First-principles data

crystal  system  theory  remark  result
NbBr₅/SiH₃CH₃ thermal ALD of NbSi₂ (NbBr₅ dosed first) on Si-terminated NbSi₂(101̄2)  doses: 10 Pa for 2 s then 100 Pa for 10 s, with 5 s purges  a mean-field microkinetic model on rev-vdW-DF2 (worse than guessing on published processes)  this model missed its lab check; some by-products' volatility is assumed; saturation is unsure, as dense layers rebuild the surface; no growth of NbSi2, with solid Nb6C5 favoured; that may be false, as this functional puts deposition too far uphill  net growth per cycle (GPC) of Nb at 100 °C -0.012 atoms/nm²; net growth per cycle (GPC) of Si at 100 °C -0.026 atoms/nm²
pair of neutral Ga atoms in vacuum  spin treatment: unrestricted, state: lowest found  scalar-relativistic r²SCAN  -  net number of unpaired spins at a separation of 0.25 Å 0.00; net number of unpaired spins at a separation of 0.3 Å 0.00; net number of unpaired spins at a separation of 0.35 Å 2; net number of unpaired spins at a separation of 0.4 Å 2; net number of unpaired spins at a separation of 0.45 Å 2; net number of unpaired spins at a separation of 0.5 Å 0.00